Simulation summary

crystal & symmetry & case & method & remark & result \\
\hline
amorphous In-Zn oxide (In:Zn = 2:1) & - & In atom (bonded to 5 O; 2.67 Å from the defect) at interstitial H (charge -1; as a hydroxyl; nearest metals Zn at 2.5 Å, Zn at 2.6 Å, Zn at 2.6 Å, In at 2.7 Å and In at 2.8 Å) & HSE06 on r2SCAN geometries & such values missed their lab check, which had only other elements; a learned potential made the glass; it may ionize in a larger cell; metals trap two of the electrons, and in HSE06 such forms are almost never as stable as charge +1 & nuclear quadrupole interaction constant C_Q(¹¹⁵In) -129 MHz \\
HfZrO₄ & Pc, no. 7 & strontium–carbon complex (Sr_Hf–C_O), polar orthorhombic phase, Hf and Zr in alternate (001) planes, charge -1, spin 1/2, on the O site with 2 Hf and 1 Zr at a mean 2.11 Å, about C1 symmetry, nucleus: Sr with 7 O at 2.36 to 3.06 Å and 1 C at 2.61 Å, part of the defect, 2.61 Å from the atom with the most spin & PBEsol on HSE06 geometries & the isotropic part lacks core polarization & a_iso(⁸⁷Sr) 2.47 MHz; axial hyperfine constant b(⁸⁷Sr) (with A∥ = a + 2b) -0.63 MHz \\
amorphous In-Ga oxide (In:Ga = 1:2) & - & O atom (bonded to 1 In and 3 Ga; 3.09 Å from the defect) at an O vacancy (charge +2; the missing O was bonded to 2 In and 1 Ga; nearest metals Ga at 2.0 Å, In at 2.1 Å, In at 2.5 Å, In at 3.0 Å and In at 3.2 Å) & r2SCAN & not checked against measurements; a learned potential made the glass; without the cell's charged background, about 0.2 eV higher per unit of positive charge; with the core hole its sign may differ & initial-state O 1s binding energy relative to the average for oxygen in the defect-free film 0.20 eV; initial-state O 1s core-level binding energy shift relative to the same atom in the defect-free structure 0.09 eV \\
hydroxylated monoclinic HfO2(-111), with 2.3 terminal OH, 2.3 bridging OH and 2.3 H2O per nm² & - & F atom (bonded to C; one of 6 alike) of intact adsorbed hexafluoroacetylacetone (enol), coverage 0.76 per nm² & HSE06 ΔSCF on r2SCAN+rVV10 geometries & its lab check passed, but had no case like this; at best metastable, as a reacted form is lower; a bond of the surface opens & EB(F 1s) (adsorbate-free surface E_vac = 0, calibrated to one experimental line) 692.71 eV \\
silicon substituted on the hafnium site at the 180° domain wall on (010) in ferroelectric Pca2_1 Hf₀.₅Zr₀.₅O₂ & - & with the tetragonal pattern kept and the polar layers in register, cations ordered in planes that alternate along c, at -1% biaxial strain across the polar axis, charge 0, defect at (0, 0, 0) of the non-polar parent's cell, one defect per 53 Å² of wall & r2SCAN+rVV10 & not checked against measurements; the wall slides freely from some places; the wall is held partway through a step, so it depends on the defects' spacing & binding energy of the defect to the domain wall, positive for attraction 0.931 eV \\
clean Ta(110) surface & - & Cl atom (bonded to 3 Ta of the surface; one of 5 alike) of reacted Si2Cl6 (split into ClSi (on Ta), 5 × Cl (on Ta) and Si (on Ta)), coverage 0.81 per nm² & r2SCAN+rVV10 & other products may be lower & distance from Cl to the nearest surface Ta atom 2.52 Å; longest Cl–Ta bond length to the surface 2.68 Å; height above the topmost non-hydrogen atom of the adsorbate-free surface 1.9 Å \\
reaction Hf(NH2)CpCl3* → HfCpCl3* + NH2* on Hf/N-terminated HfN(100) & - & - & harmonic transition-state theory on r2SCAN+rVV10//rev-vdW-DF2 & the same calculation in rev-vdW-DF2 missed its lab check on barriers & log10 kf(200 °C) in s⁻¹ 1.4; log10 kf(300 °C) in s⁻¹ 3.3; log10 kf(400 °C) in s⁻¹ 4.7; log10 of the reverse rate coefficient in s⁻¹ per surface site at 300 °C, for unit coverages of the reacting species 4.1 \\
Si-N cleavage by F⁻(aq) + NH₄⁺(aq) in Si(NHSiH₃)F₂-NHSiH₃ (SiN cluster model) & - & 3 further explicit waters, etchant at 1 mol/L, its parts already together, an alternative to the lowest path found, associative path & LC-ωPBE-D3(BJ)/SMD//B3LYP-D4 & this method missed its lab check; ωB97M-V's Si-N barriers are far below those from measured etch rates & effective activation Gibbs energy at 25 °C (maximum rise above the lowest preceding minimum, reactants included) 54.0 kJ mol⁻¹ \\
thermal ALD of ZrAl3 on Al-terminated D023-ZrAl3(110) from Zr(N(CH3)2)3Cp, then Al(N(CH3)2)3, then H2 & - & doses: 10 Pa for 2 s then 100 Pa for 10 s then 100 Pa for 10 s, with 5 s purges & a mean-field microkinetic model on r2SCAN+rVV10//rev-vdW-DF2 (worse than guessing on published processes) & this model missed its lab check; the model has no sink for the precursor's carbon, so any that stays limits growth; saturation is unsure, as dense layers rebuild the surface; no growth of ZrAl3, with solid AlN favoured; that may be false, as this functional puts deposition too far uphill; not yet steady & net areal density of Al atoms added per cycle at 400 °C 0.84 atoms/nm²; net areal density of Zr atoms added per cycle at 400 °C 0.00 atoms/nm² \\
a single Ta adatom at a B step (with a triangular microfacet) of Re(0001) & - & - & RPBE & the same calculation in r2SCAN+rVV10 missed its lab check on barriers & Ea for hopping on the upper terrace 0.261 eV; barrier to adatom hopping along the ascending step edge, on the lower terrace side 0.338 eV; step-down diffusion barrier via the hopping mechanism, relative to the upper-edge site 1.491 eV; EES (hopping), descent saddle relative to terrace saddle 1.258 eV; exchange barrier for interlayer transport down the step, measured from the upper-edge site 0.914 eV; ΔEES for the exchange mechanism, ETS(descent) − ETS(terrace) 0.680 eV \\
the reaction RuH2(PF3)4* → RuH(PF3)4* + H* on Al-terminated RuAl(100) precovered with 2.5 CH3 per nm² & - & 1.61 nm² cell & harmonic transition-state theory on optB88-vdW//rev-vdW-DF2 & the same calculation in rev-vdW-DF2 missed its lab check on clean surfaces' barriers; any barrier to entering the layer is left out; only an estimate, as no saddle converged; may be too fast, as any rise to the separated fragments isn't counted & log10 of the reactive uptake coefficient at 300 °C, excluding site blocking by the layer 0.0 \\
amorphous Ga-Zn oxide (Ga:Zn = 2:1) & - & O atom (bonded to 3 Ga; 2.64 Å from the defect) at an O vacancy holding one H (charge -1; as H on metal; the missing O was bonded to 2 Ga and 2 Zn; nearest metals Ga at 1.8 Å, Zn at 2.1 Å, Zn at 2.1 Å, Ga at 2.4 Å and Ga at 3.3 Å) & HSE06 on r2SCAN geometries & such values missed their lab check; a learned potential made the glass; metals trap two of the electrons; includes a lasting rearrangement of the glass & NQCC C_Q for ¹⁷O 5.48 MHz \\
zinc-blende ZnS & - & sulfur-on-zinc antisite defect, net spin 0 μB at charge 0 and 1 μB at charge -1 & HISS & a lower electronic state was found; such values missed their lab check & energy released on relaxing charge state 0 from the equilibrium geometry of charge state -1 to its own 1.15 eV; S (q = 0, from the q = -1 geometry) 53; accepting-mode phonon energy ħΩ for charge state 0, along the 0/-1 configuration coordinate 21 meV; energy released on relaxing charge state -1 from the equilibrium geometry of charge state 0 to its own 1.51 eV; S (q = -1, from the q = 0 geometry) 88; accepting-mode phonon energy ħΩ for charge state -1, along the 0/-1 configuration coordinate 17 meV \\
Ru(0001) with 0.25 ML of O in hcp hollows, (2×2) & - & band of the Mo-O stretch of O bonded to Mo (one mode per cell) at the reacting site after the step MoO2Cl2 → MoO2Cl* + Cl*, 1.0 nm² cell & PBEsol & not checked against measurements; the product may have lower forms & per-cell infrared absorption intensity for light polarized normal to the surface 100 km/mol \\
the gas-phase protolysis SiH(N(CH3)2)3 + CH3OH → SiH(N(CH3)2)2(OCH3) + HN(CH3)2 & - & - & ωB97M-V//ωB97X-D3(BJ) & - & ratio of the Eckart tunneling-corrected to the uncorrected rate constant for the highest TS at 100 °C 2.1; ratio of the Eckart tunneling-corrected to the uncorrected rate constant for the highest TS at 200 °C 1.6; ratio of the Eckart tunneling-corrected to the uncorrected rate constant for the highest TS at 300 °C 1.4; ratio of the Eckart tunneling-corrected to the uncorrected rate constant for the highest TS at 400 °C 1.2 \\
reaction NiCp(NO)* → Ni(Cp)* + NO* on Ni/Si-terminated NiSi(111) precovered with 2.6 Si per nm² & - & 1.16 nm² cell & harmonic transition-state theory on RPBE//rev-vdW-DF2 & may be too fast, as any rise to the separated fragments isn't counted & common logarithm of the reaction probability per molecule striking the surface from the gas at 300 °C -3.1 \\